First-principles data

RPBE gives Al₄As₃P (P4̄3m, No. 215) an average electron effective mass of 0.32 m_0.

DFT-PBE predicts that a (1 1 0)-oriented HfZrNbN₃ surface (I4mm, No. 107) (thickness t = 4.5 Å) (remark: doubtful: it includes the strain energy of another functional's geometry) has a γ_surf of 1.3 J/m2.

DFT-PBEsol predicts that a (1 0 0)-oriented orthorhombic dinickel silicide surface (thickness t = 7.4 Å) has a γ_surf of 2.1 J/m2.

DFT-PBE predicts that Ge3C (P3m1) has a min. optical phonon freq. at Γ (imag. as negative) of 66.21 1/cm.